Calculated properties

La/Nb co-doped tetragonal ZrO2 (P42/nmc) with 12.5% La and 12.5% Nb on the cation sites, fully relaxed, single Zr24La4Nb4O64 SQS / r²SCAN+rVV10 (remark: this method missed its lab check; the polar phase is strongly distorted) / energy above the polar orthorhombic phase (Pca2_1): -45.2 meV per formula unit
O vacancy near the amorphous HfO2/amorphous In3GaZn2O8 interface, d = 0.7 Å from interface 2 into a-In3GaZn2O8, first shell 1 Hf / 3 In / HSE06 hybrid DFT (remark: one site in one model) / net spin magnetic moment in charge state +2: 0.00 μB / minimum indium–indium separation across the vacancy in the +2 charge state: 3.49 Å
one Ne atom on free-standing monolayer h-BN with a four-atom hole (one N and its three neighbours) whose 6 rim atoms each carry one H, in its physisorption well / r²SCAN+rVV10 / calculated Γ-point energy gap Eg in a supercell with 74 sheet atoms: 5.02 eV
amorphous phase of In-Ga-Zn-O with 5:1:6 cation stoichiometry, O atom (bonded to 3 In and 1 Zn; 2.82 Å from the defect) at an O vacancy holding one H (charge +1; as H on metal; the missing O was bonded to 2 In and 2 Zn; nearest metals Zn at 1.9 Å, In at 2.0 Å, In at 2.2 Å, Zn at 2.4 Å and Zn at 3.0 Å) / r2SCAN meta-GGA (remark: such values missed their lab check; a learned potential made the glass) / electric quadrupole coupling constant C_Q of the O-17 nucleus: -2.24 MHz / quadrupole asymmetry parameter η: 0.41
gaseous Ni(CO)(CNMe), name: carbonyl(methyl isocyanide)nickel / binary-encounter-Bethe (BEB) theory on Hartree-Fock orbitals with an ωB97M-V threshold (remark: not checked against measurements; its ionization threshold is unsure; Hartree-Fock's electronic state may differ from DFT's) / electron collisional ionisation rate coefficient in a Maxwellian plasma with kT_e = 2 eV: 6e-16 m³/s / electron collisional ionisation rate coefficient in a Maxwellian plasma with kT_e = 3 eV: 3.1e-15 m³/s / electron collisional ionisation rate coefficient in a Maxwellian plasma with kT_e = 5 eV: 1.5e-14 m³/s / electron collisional ionisation rate coefficient in a Maxwellian plasma with kT_e = 10 eV: 7.5e-14 m³/s
amorphous TiO2 film surface with an areal OH density of 4.1/nm², MoO2Cl2 adsorbed on a full inhibitor layer of bis(dimethylamino)dimethylsilane (bound by SiMe2(NMe2)2 + H* → SiC4H12N* + C2H7N; 2.0 per nm²), 1.46 nm² supercell / transition-state theory on HSE06-D3(BJ)//r²SCAN+rVV10 (remark: not checked against measurements; one patch of a glass that a learned potential made; with estimated vibrations) / activation energy of non-dissociative desorption at 400 °C (Arrhenius): 1.27 eV / log10 of the first-order rate constant for molecular desorption in s⁻¹ at 250 °C: 4.9 / log10 of the first-order rate constant for molecular desorption in s⁻¹ at 400 °C: 7.7 / log10 of the first-order rate constant for molecular desorption in s⁻¹ at 550 °C: 9.4
interstitial C at the asymmetric 52.2° grain boundary (3 -4 0)/(2 -11 10) (Σ75) in fcc Rh, site ranked 17 of 141 from the most stable by a learned potential, 0.92 solute atoms per nm² / r2SCAN meta-GGA (remark: not checked against measurements) / segregation energy E_seg, referenced to the lowest-energy site in bulk Rh (negative means segregation is favorable): -0.61 eV
gas-phase reaction RhCl(PF3)2 → RhCl(PF3) + PF3 / a collision-limit estimate on CCSD(T)//PBE0-D3(BJ) with Lindemann falloff (remark: not checked against measurements; spin-orbit coupling is treated only roughly; a ground state's spin is unsure; the products need a change of spin) / log10(k_max / s⁻¹) at 300 °C in 100 Pa N2, with k_max an upper bound on the rate constant: 0.0